Compound & Symmetry & Case & Theory & Volume [Å³ per atom] \\
\hline
KTlSeS & Ima2 & uniaxial [010] strain of +2.25% & MS-PBEl & 30.5 \\